Simulation summary

Task: estimate the ωB97M-V/SMD//B3LYP-D4 result for the first intermediate in the aqueous cleavage of the In-O bond of [In(OH)3-OSi(OH)3]⁻ (a cluster model of a silicate of In) by H2O2 (keeping its O-O bond) (3 further explicit waters, etchant at 1 mol/L, a path on which the metal first binds the new group; at this point: with the bond whole and a new group other than water on the metal).
Answer: Wiberg index of the scissile In–O bond to the leaving group 0.38